Formula, Space group, Functional, Bulk modulus K [GPa]
IrMg6, "Cmcm, no. 63", DFT-PBEsol, 55
InBe2Zr2, "P4/mbm, no. 127", DFT-r2SCAN, 115
Zn2SrAs2, "P-3m1, no. 164", r2SCAN+rVV10, 64
In3Ba9O2, "P-3m1, no. 164", r2SCAN+rVV10, 25
AuMgF5, "P-1, no. 2", DFT-r2SCAN, 38
Ba2Zr3WF20, P1, DFT-r2SCAN, 42
BaZnC2O6, "R3, no. 146", DFT-r2SCAN, 81
V4MgO8, "Imm2, no. 44", r2SCAN+U, 132